Calculated properties

According to a learned potential, on slabs that it relaxed and DFT didn't, Ba3Ru8O24 [P2/m] has a mean surface energy of the equilibrium shape, from slabs that a learned potential relaxed and DFT didn't of 0.49 J/m², a share of the equilibrium shape on its main form of face, from slabs that a learned potential relaxed and DFT didn't of 18 %, a flatness of the equilibrium shape, from slabs that a learned potential relaxed and DFT didn't of 1.17, an elongation of the equilibrium shape, from slabs that a learned potential relaxed and DFT didn't of 1.14 and a sphericity of the equilibrium shape, from slabs that a learned potential relaxed and DFT didn't of 0.94.

According to r2SCAN+rVV10, the Ru-Pd-Zn-In compound RuPdZnIn [F-43m] has a bulk modulus of 178 GPa.

According to r2SCAN+rVV10, Cd3Cs2TeS3 [Pna2_1] has a net moment of 0.00 μB per atom.

According to r2SCAN+rVV10, SnInS2Cl [Pnma] has a density of 4.57 g/cm³ and a cohesive energy of 3.55 eV/atom.

According to r2SCAN+rVV10, gold scandium sulfide (AuScS2) [R-3m] has a net moment of 0.00 μB per atom.

According to DFT-r2SCAN, Ca2NiCu2 [Cmcm] has a shear modulus of 24 GPa and a Young's modulus of 63 GPa.

According to DFT-r2SCAN, AlLuLa2Si2O10 [P-1] has a bulk modulus of 132 GPa.

At the DFT-r2SCAN level, barium aluminum oxide (Ba3AlO5) [I4/mcm] shows an energy of formation of -2.84 eV per atom.